{"compound": "LaSnSb2", "space_group": "P4/mmm", "method": "r2SCAN+rVV10", "average volume of lanthanum atoms by Bader partitioning [Å^3]": 22.4, "average volume of tin atoms by Bader partitioning [Å^3]": 27.2, "average volume of antimony atoms by Bader partitioning [Å^3]": 30.9}
{"compound": "Na3Hg2", "space_group": "P42/mnm", "method": "r2SCAN", "average volume of sodium atoms by Bader partitioning [Å^3]": 12.3, "average volume of mercury atoms by Bader partitioning [Å^3]": 50.2}